First-principles data

BaTiAs2O8 [C2/m] was studied in DFT (PBEsol), where its median energy of the optical transitions equals 7.787 eV.
Within DFT (PBEsol), MgGa2HfN4 [P2/m] (on the lattice of MgSc2HfN4) is found to have a median energy of the optical transitions of 5.354 eV.